First-principles data

According to DFT (PBEsol), orthorhombic Fe2PtNi [Cmmm] has a first-shell Fe bond distance (max.) of 2.608 angstrom.
According to DFT (PBE), tetragonal CaMoS2Cl [I-4m2] has a theoretical Eg of 0.00 eV.